Calculated properties

Calculations on Cs4P2Se9 in C2/c with DFT (r2SCAN) yield a G of 6 GPa and an E-modulus of 15 GPa.
Calculations on Sr3CaMn2FeO10 in I4mm with DFT (r2SCAN) yield a G of 96 GPa and an E-modulus of 240 GPa.
With r²SCAN+rVV10, we obtain for BaCaBi in P4/nmm a G of 19 GPa and an E-modulus of 46 GPa.
With DFT (r2SCAN), we obtain for Ca3Ga2Si2 in Immm a G of 42 GPa and an E-modulus of 100 GPa.
With r²SCAN+rVV10, we obtain for TlAg4Se3 in P4/mmm a G of 10 GPa and an E-modulus of 28 GPa.
Calculations on HfTaNi6 in P-6m2 with DFT (r2SCAN) yield a G of 94 GPa and an E-modulus of 246 GPa.
With DFT (r2SCAN), we obtain for Sr3Nb2O7 in I4/mmm a G of 78 GPa and an E-modulus of 201 GPa.
With r²SCAN+rVV10, we obtain for Y3NiSn3 in C2/m a G of 43 GPa and an E-modulus of 111 GPa.
With r²SCAN+rVV10, we obtain for CdBi2 in I4122 a G of 8 GPa and an E-modulus of 23 GPa.
Calculations on PrTi2Ir2 in I4/mmm with DFT (r2SCAN) yield a G of 35 GPa and an E-modulus of 98 GPa.
Calculations on Li7V5O12 in C2/m with r²SCAN+U yield a G of 80 GPa and an E-modulus of 197 GPa.
Calculations on Co3Sn7 in Im-3m with DFT (r2SCAN) yield a G of 48 GPa and an E-modulus of 124 GPa.
With DFT (r2SCAN), we obtain for Zr2Ag3 in P4/nmm a G of 46 GPa and an E-modulus of 123 GPa.
Calculations on Li2SrAl2Ge2 in R-3m with DFT (r2SCAN) yield a G of 40 GPa and an E-modulus of 96 GPa.
Calculations on Y5Hf3N8 in R-3m with DFT (r2SCAN) yield a G of 155 GPa and an E-modulus of 374 GPa.
Calculations on double perovskite strontium copper tellurate with r²SCAN+U+rVV10 yield a G of 57 GPa and an E-modulus of 152 GPa.
With DFT (r2SCAN), we obtain for Ti3V2Si3 in P63/mcm a G of 109 GPa and an E-modulus of 267 GPa.
With DFT (r2SCAN), we obtain for Sc2WO6 in P321 a G of 74 GPa and an E-modulus of 195 GPa.
Calculations on MnPd4 in I4/m with DFT (r2SCAN) yield a G of 54 GPa and an E-modulus of 146 GPa.
With DFT (r2SCAN), we obtain for Ba2TeF2 in P-3m1 a G of 21 GPa and an E-modulus of 53 GPa.
Calculations on ScHf5 in P-62m with DFT (r2SCAN) yield a G of 61 GPa and an E-modulus of 151 GPa.
With DFT (r2SCAN), we obtain for RbRhP in P4/nmm a G of 12 GPa and an E-modulus of 31 GPa.
With DFT-PBEsol, we obtain for HoFeC2 in Amm2 a G of 89 GPa and an E-modulus of 230 GPa.
With DFT (r2SCAN), we obtain for ZnFeO4 in P2/c a G of 65 GPa and an E-modulus of 172 GPa.